Computed values

- amorphous InGaZnO4 (cooled at 3 K/ps), O atom (bonded to 2 In and 2 Zn; 3.35 Å from the defect) at an O vacancy (charge +2; the missing O was bonded to 1 Ga and 2 Zn; nearest metals Ga at 2.0 Å, Zn at 2.1 Å, Zn at 2.7 Å, Ga at 3.1 Å and Ga at 3.1 Å): r2SCAN (remark: not checked against measurements; a learned potential made the glass; the structure isn't a minimum in HSE06; includes a lasting rearrangement of the glass; without the cell's charged background, about 0.2 eV higher per unit of positive charge; with the core hole its sign may differ) initial-state O 1s core-level binding energy shift relative to the O average in the defect-free film 0.26 eV, ΔEB(O 1s, initial state) with respect to the same site in the defect-free cell -0.04 eV